DFT results

[r2SCAN] LaSc3O6 in Imm2, (010) in-plane biaxial strain of +1%: longest distance from O to its first shell of neighbours = 2.234 Å, strain normal to the (010) plane = -0.863 %
[r2SCAN] SrCuO2 in Cmcm: longest distance from O to its first shell of neighbours = 1.958 Å
[HSE06] SrNbNO2 in Ima2, 10 GPa: longest distance from O to its first shell of neighbours = 1.984 Å, change in volume = -5.928 %
[HSE06+D3] C2H4O2SSe in Pc, uniaxially strained by -2% along [010]: longest distance from O to its first shell of neighbours = 1.432 Å